r²SCAN predicts that the (110) surface of SrIrCuO5 (C2/c) (10.1 Å film) has an average nearest-neighbor distance of 1.925 Å, a z$_{max}$ − z$_{min}$ of the slab's atomic positions of 8.719 Å and a shortest interatomic distance d$_{min}$ of 1.793 Å. r²SCAN gives Pb substituting for Mg in orthorhombic Ca1 Ir1 Mg2 (Cmcm) (sublattice concentration 1/16) a length of lattice vector a of 4.257 Å, a lattice parameter b of 10.39 Å, a c-axis lattice parameter of 8.013 Å, a mean dopant–neighbour distance over the 12 closest atoms of 3.164 Å and a ΔV$_{atom}$/V$_{atom}$ of 0.555 %.